Calculated properties

Pt1 Ru9 [P-6m2] was studied in PET-MAD-S 1.6 (machine-learned potential), where its energy of formation equals 0.01 eV per atom. Ge7 Si1 [P3m1] was studied in DFT-LDA (remark: doubtful: it includes the strain energy of another functional's geometry), where its energy of formation equals 0.02 eV per atom. Nb2 O6 Sn1 Sr1 [P4/mmm] was studied in DFT (PBEsol), where its energy of formation equals -2.46 eV per atom. Mg2ZrHfO6 [P4/mmm] was studied in SevenNet-l3i5 (machine-learned potential), where its energy of formation equals -2.52 eV per atom. C6 Hf1 Si5 [P3m1] was studied in r2SCAN meta-GGA (remark: doubtful: it includes the strain energy of another functional's geometry), where its energy of formation equals -0.26 eV per atom. Within r2SCAN meta-GGA, Sr2SO [P4/mmm] is found to have an energy of formation of -2.49 eV per atom. Au5 Br4 H1 [I4/mmm] was studied in DFT-LDA (remark: doubtful: it includes the strain energy of another functional's geometry), where its energy of formation equals -0.07 eV per atom. VS2 (vanadium(IV) sulfide) [Pnnm] was studied in DFT-LDA (remark: doubtful: it includes the strain energy of another functional's geometry), where its energy of formation equals -0.99 eV per atom. Within DFT (PBEsol), C2 Ge2 Hf1 Si3 [Pm] is found to have an energy of formation of 0.10 eV per atom. Within PBE+D3(BJ), Pt1 S6 Sn2 [P-3m1] is found to have an energy of formation of -0.51 eV per atom. Hf2TiTaO8 [P2/m] was studied in DFT (PBE), where its energy of formation equals -3.17 eV per atom. Se1 Te2 Zn3 [C222] was studied in vdW-DF-C09, where its energy of formation equals -0.37 eV per atom. Within DFT (PBE), Ba1 Cd1 F4 [P4/mmm] is found to have an energy of formation of -2.98 eV per atom. Within PET-MAD-S 1.6 (machine-learned potential), PbGe7 [Amm2] is found to have an energy of formation of 0.10 eV per atom. Mg1 Sb2 Si1 [Pna2_1] was studied in DFT (PBEsol), where its energy of formation equals -0.01 eV per atom. Within AM05, RbNa5S6 [Amm2] is found to have an energy of formation of -0.86 eV per atom.